Simulation summary

| Compound | Symmetry | Case | Functional | Remark | Result |
|---|---|---|---|---|---|
| decomposition of chemisorbed or physisorbed AlHCl to surface-bound AlCl and H on Al/Ru-terminated RuAl(110) | - | - | RPBE//rev-vdW-DF2 | the top lies below the separated reactants or products | intrinsic activation energy of the surface step, from the adsorbed reactant 0.04 eV |
| VSi2 | P6222 | interstitial S, under 1 bar of S2, if no compound forms | r²SCAN+rVV10 on rescaled r²SCAN geometries | not checked against measurements | base-10 logarithm of the solid solubility of sulfur at 100 °C in atoms per matrix atom -68.1; base-10 logarithm of the solid solubility of sulfur at 400 °C in atoms per matrix atom -40.2; base-10 logarithm of the solid solubility of sulfur at 800 °C in atoms per matrix atom -27.2 |
| adsorbate-free Rh(111) | - | band of the antisymmetric deformation of CH3 bonded to C (mixed with the umbrella of CH3 bonded to C; the lower in wavenumber of 2 such; one mode per cell) at the reacting site before the step Et* + H* → C2H6 (earlier: C2H6 dissociates at a bond to H), 1.0 nm² cell | rev-vdW-DF2 | such values missed their lab check in r2SCAN+rVV10 | harmonic wavenumber 1341 cm⁻¹ |
| bulk ZnO (P63mc) in which cerium occupies 2.78% of the zinc positions (impurity density 1.2×10²¹ cm⁻³) | - | periodic array of neutral dopants, at the undoped r2SCAN lattice, site symmetry m, no spin-orbit coupling | HSE06 on r²SCAN geometries | this method missed its lab check; another form is close in energy, and other methods may prefer it | Fermi level with the valence band maximum set to zero 3.655 eV; absorption-edge blueshift 1.272 eV; optical m* for n-type carriers 0.442 m_0; unscreened plasma energy ħω_p 1.91 eV |
| the reaction Hf(CH3)Cp2* → Hf(CH3)(Cp)* + (Cp)* on Hf/N-terminated HfN(100) | - | - | optB88-vdW//rev-vdW-DF2 | this method puts whole depositions too far uphill | energy change of the surface reaction, each species adsorbed on its own -0.81 eV |
| bixbyite In2O3 | - | Al-Ga pair (Al_In–Ga_In), charge +1, spin 1/2, on the In site with 6 O at a mean 2.18 Å and the In site with 6 O at a mean 2.19 Å, about C1 symmetry, nucleus: In with 6 O at 2.12 to 2.35 Å, 2.35 Å from the atom with the most spin | r²SCAN on HSE06 geometries | the isotropic part lacks core polarization | indium-115 isotropic HFC constant -36.8 MHz; b(¹¹⁵In) (A∥ = a + 2b) -2.16 MHz |
| K substituting for Ni in amorphous Ni55W45 | - | mean over sites | PBEsol on r²SCAN geometries | not checked against measurements; a learned potential made the glass | substitution energy with bulk K and bulk Ni as reference states 6.26 eV |
| amorphous indium gallium zinc oxide with an atomic ratio of In:Ga:Zn = 4:1:1 | - | O atom (bonded to 1 In, 1 Ga and 1 Zn; 3.40 Å from the defect) at an O vacancy (charge 0; the missing O was bonded to 4 In; nearest metals In at 2.0 Å, In at 2.1 Å, In at 2.5 Å, In at 2.7 Å and Ga at 3.4 Å) | LAK on r²SCAN geometries | such values missed their lab check; a learned potential made the glass | C_Q(¹⁷O) 4.92 MHz |
| Al7BN8 | Cm | substitutional Na on the Al site, an ordered alloy, on the 4b site with 4 N neighbours at a mean 1.90 Å, in the growth that favours it most, with chemical potentials relative to the elements of -0.03 eV for Na and -2.23 eV for Al | r²SCAN with HSE06 band edges | a lower state may be missing; the host itself is unstable; the chemical potentials are unsure; not converged with the cell's size; not checked against measurements | defect formation energy at the valence band maximum (q = -2) 7.96 eV; formation energy with the Fermi level at midgap 2.87 eV |
| one boron atom introduced into the amorphous Ti42Si8N50 structure | - | mean over cells, at the most stable site | DFT-r2SCAN | a most stable site has a host atom moved to another place, and a lower one may have been missed; a learned potential made the glass | B–host nearest-neighbor distance 1.61 Å; boron coordination number 6 |
| amorphous indium gallium zinc oxide with an atomic ratio of In:Ga:Zn = 2:3:1 | - | O atom (bonded to 1 In and 2 Ga; 3.46 Å from the defect) at an O vacancy (charge +2; the missing O was bonded to 1 In and 2 Ga; nearest metals In at 2.0 Å, Ga at 2.3 Å, Ga at 2.5 Å, Ga at 3.5 Å and Ga at 3.7 Å) | LAK on r²SCAN geometries | such values missed their lab check; a learned potential made the glass; includes a lasting rearrangement of the glass | C_Q(¹⁷O) 4.20 MHz |
| the reaction Cu(CH3CH(CH3)NC(CH3)NC(CH3)CH3)* → Cu* + CH3CH(CH3)NC(CH3)NC(CH3)CH3* on Al/Cu-terminated θ-CuAl2(101) | - | - | RPBE//rev-vdW-DF2 | - | intrinsic activation energy of the surface step, from the adsorbed reactant 0.31 eV |